r²SCAN run on β-trisilicon tetranitride, complex formed by a vacancy on the N sublattice and a Ge-on-Si substitution (VN–GeSi), +3 charge state, on the 3-fold coordinated N site (N–Si = 1.73 Å) (remark: such values missed their lab check; the frozen core may make Si's shifts 10 to 20% too large) finished: initial-state Si 2p binding-energy shift from the perfect crystal (mean over 2 atoms 3.2 Å from the defect's centre) = 2.21 eV, initial-state Si 2p binding-energy shift from the perfect crystal (mean over 2 atoms 3.5 Å from the defect's centre) = 1.37 eV